{"compound": "beta-Si3N4", "space_group": "P63/m", "system": "vacancy of Si, charge 0, spin 1, about Cs symmetry, nucleus: N with 3 Si at 1.74 Å, 2.79 Å from the atom with the most spin, mean of 2 alike", "method": "hybrid DFT (HSE06)", "a_iso(¹⁴N) [MHz]": 2.12, "¹⁴N anisotropic hyperfine constant b (A∥ = a + 2b) [MHz]": 0.86, "¹⁴N quadrupole coupling constant e²qQ/h [MHz]": -2.28, "electric field gradient asymmetry parameter": 0.06, "N↑ − N↓ in the atom's Voronoi cell [electrons]": 0.029, "spin-up minus spin-down s occupation in the atom's PAW sphere [electrons]": 0.002}
{"compound": "wurtzite GaN", "system": "Cu(Ga) defect, charge +1, spin 3/2, about C3v symmetry, nucleus: N with 1 Cu at 1.96 Å and 3 Ga at 1.97 Å, 1.96 Å from the atom with the most spin", "method": "r2SCAN on HSE06 geometries", "remark": "in a test radical the isotropic part was over 25% off the all-electron value", "a_iso(¹⁴N) [MHz]": 12.1, "¹⁴N anisotropic hyperfine constant b (A∥ = a + 2b) [MHz]": 4.22}